First-principles data

With r2SCANh, we obtain for monoclinic B16Cu16OSe31 in P2, No. 3 a magnetization M of 0.00 μB/atom.

With r2SCAN, we obtain for ZrNiSn in P-62m a magnetization M of 0.00 μB/atom.